Simulation summary

| formula | symmetry | system | theory | remark | result |
|---|---|---|---|---|---|
| cubic yttrium oxide | - | germanium–germanium defect pair (Ge_{Y}–Ge_{Y}), charge -1, spin 1/2, on the Y site with 6 O at a mean 2.28 Å and the Y site with 6 O at a mean 2.28 Å, about C1 symmetry, nucleus: Ge with 3 O at 1.78 to 1.87 Å, part of the defect and with the most spin | r2SCAN on HSE06 geometries | this charge is never the stable one | quadrupole coupling eQVzz/h of ⁷³Ge 30.2 MHz; net spin on the atom (in its Voronoi cell) 0.491 electrons |
| sinoite (disilicon dinitride oxide) | - | aluminum–aluminum defect pair (Al_{Si}–Al_{Si}), charge -1, spin 1/2, about C1 symmetry, nucleus: O with 1 Si at 1.59 Å and 1 Al at 1.70 Å, 2.81 Å from the atom with the most spin | r2SCAN on HSE06 geometries | - | quadrupole coupling eQVzz/h of ¹⁷O -3.11 MHz; net spin on the atom (in its Voronoi cell) 0.018 electrons |
| alpha-alumina | R-3c | nitrogen–gallium defect pair (N_{O}–Ga_{Al}), charge 0, spin 1/2, about C1 symmetry, nucleus: O with 4 Al at 1.87 to 2.03 Å, 2.69 Å from the atom with the most spin | r2SCAN on HSE06 geometries | - | quadrupole coupling eQVzz/h of ¹⁷O 2.29 MHz; net spin on the atom (in its Voronoi cell) 0.045 electrons |
| ruthenium (Ru) | P6_3/mmc | cleavage along a (0001) plane doped with Al at Ru sites, 7.9 Al per nm² or 1 per 2 primitive cells of the plane, neutral cell, cut between atomic planes 2.13 Å apart | RPBE on rescaled r2SCAN geometries | not checked against measurements; may be of another magnetic state | relaxed work of separation (both faces together) 3.98 J/m² |
| α-cristobalite SiO2(101) with a single-silanol surface concentration of 4.9 × 10¹⁴ cm⁻² | - | reaction OH* + AcOH → OAc* + H2O (surface group's replacement), 1.63 nm² cell | r2SCAN+rVV10 | - | zero-point correction to the activation barrier (from the adsorbed state) -0.01 eV; zero-point correction to the transition-state energy (relative to the separated reactants) 0.03 eV; zero-point correction to the adsorption energy before reaction 0.04 eV; zero-point correction to the reaction energy (from the separated reactants to the separated products) -0.06 eV |
| gaseous GaBr3(SMe2) | - | name: tribromo(dimethyl sulfide)gallium | binary-encounter-Bethe (BEB) theory on G0W0 levels//ωB97X-D3(BJ) | this method missed its lab check | peak total electron-impact ionization cross section 25.4 Å² |
| near-interfacial V_O in an amorphous HfO2/In2O3 bilayer, both layers amorphous | - | 1.0 Å into the amorphous HfO2 from interface 1, at a site bonded to 3 Hf + 1 In | TASK | one site in one model; shallow levels aren't counted; a lower structure may be missing | stable charge across the gap of amorphous In2O3 2 e |
| hydroxylated (-111) face of monoclinic-phase HfO2 bearing 2.3 terminal and 2.3 bridging OH groups per square nanometer | - | surface O atom (bonded to Hf, and to Mo of the adsorbate; accepting an H bond from O; 0.3 Å above the adsorbate-free surface's top heavy atom; one of 2 alike) beside the adsorbed product of the step O-H* + O-MoO2Cl* → (O)2MoO2* + HCl (earlier: MoO2Cl2 binds at O-H and loses Cl as HCl), coverage 0.76 per nm² | r2SCAN on r2SCAN+rVV10 geometries | the product may have lower forms | Bader charge of O (ground state) -1.12 e; Bader charge of O (with the core hole, counting its charge) -0.70 e; range of the initial-state O 1s shifts over the like atoms (highest less lowest) 0.21 eV |
| amorphous InGaZnO4 (cooled at 3 K/ps) | - | In atom (neighbours O at 2.07, 2.16, 2.23 and 2.24 Å; nearest metal In at 3.17 Å; 1.92 Å from the defect) with the most spin in its sphere at an O vacancy holding one H (charge 0; as H on metal; the missing O was bonded to 2 In and 1 Zn; nearest metals In at 1.9 Å, In at 2.1 Å, Zn at 2.1 Å, Ga at 3.3 Å and Zn at 3.4 Å) | LAK on r2SCAN geometries | not checked against measurements; a learned potential made the glass; it may ionize in a larger cell; the isotropic part lacks core polarization; this form is never the stable one in HSE06 | isotropic ¹¹⁵In hyperfine coupling 3525 MHz; principal ¹¹⁵In hyperfine value (smallest in size) 3461 MHz; principal ¹¹⁵In hyperfine value (middle in size) 3470 MHz; principal ¹¹⁵In hyperfine value (largest in size) 3644 MHz |
| zircon-type hafnium silicate | - | phosphorus–boron defect pair (P_{Si}–B_{Si}), charge -1, spin 1/2, about C1 symmetry, nucleus: O with 1 P at 1.60 Å and 2 Hf at 2.21 to 2.27 Å, 1.6 Å from the atom with the most spin | DD-PBE0 on HSE06 geometries | this charge is never the stable one | isotropic ¹⁷O hyperfine coupling a -20.5 MHz; axial ¹⁷O hyperfine coupling b (A∥ = a + 2b) -4.61 MHz; quadrupole coupling eQVzz/h of ¹⁷O -5.97 MHz; net spin on the atom (in its Voronoi cell) 0.028 electrons |
| ditungsten carbide (W2C) | P-31m | vacancy-assisted gold migration, on W's site, paired with a vacancy of W | RPBE on r2SCAN geometries | not checked against measurements; activation energies built on it missed their lab check | migration barrier (along [001]) 3.29 eV; upper bound on the migration barrier (in all three dimensions) 3.35 eV; top of the highest hop in which the guest moves (above the lowest guest-vacancy pair) 2.45 eV |
| aluminum arsenide (AlAs) | F-43m | mode I cleavage on (111), cut between atomic planes 2.46 Å apart, with Al outermost on one side and As on the other | PBEsol on rescaled r2SCAN geometries | not checked against measurements; may depend on the slab's thickness | relaxed work of separation (both faces together, in the 1×1 cell) 2.72 J/m²; rigid work of separation (both faces together, unrelaxed) 3.07 J/m² |
| bare Cu(100) | - | surface Cu atom (bonded to 8 Cu, and to Si of the adsorbate; level with the adsorbate-free surface's top heavy atom) beside reacted SiH2Cl2 (split into ClH2Si (on Cu) and Cl (on Cu)), coverage 0.99 per nm² | r2SCAN+rVV10 | other products may be lower | shortest bond length Cu-Cu 2.47 Å; longest bond length Cu-Cu 2.63 Å; bond length Cu-Si (to the adsorbate) 2.25 Å |
| amorphous In-Ga-Zn oxide (In:Ga:Zn = 4:2:3) | - | O atom (bonded to 2 In and 2 Zn; 3.55 Å from the defect) at an O vacancy holding two H (charge 0; as two H on metals; the missing O was bonded to 1 In, 1 Ga and 2 Zn; nearest metals Ga at 1.6 Å, Zn at 1.9 Å, In at 2.5 Å, Zn at 2.7 Å and Zn at 3.4 Å) | HSE06 on r2SCAN geometries | such values missed their lab check; a learned potential made the glass | quadrupole coupling C_Q of ¹⁷O 2.13 MHz |
| gaseous Sb(NEtMe)2(OH)⁻ | - | doublet, anion of: bis(ethylmethylamido)(hydroxo)antimony | ωB97X-D3(BJ) | the ion is at best metastable | Hirshfeld charge on the Sb atom 0.17 e; least positive Hirshfeld charge on one ethylmethylamido ligand -0.44 e; most positive Hirshfeld charge on one ethylmethylamido ligand -0.36 e; Hirshfeld charge on the hydroxo ligand -0.36 e; Hirshfeld spin population on the Sb atom 0.68; lowest Hirshfeld spin population on one ethylmethylamido ligand 0.09 |
| Ge (Fd-3m) substitutionally doped with 1.4×10²¹ cm⁻³ Be (3.12 at.%) | - | periodic array of neutral dopants, at the undoped r2SCAN lattice, no spin-orbit coupling, conduction band edge taken at L | HSE06 on r2SCAN geometries | this method missed its lab check | rise of the absorption edge (undoped host with as many holes in jellium) 1.225 eV; optical effective mass (undoped host with as many holes in jellium) 0.357 m_e; unscreened plasma energy (undoped host with as many holes in jellium) 3.25 eV |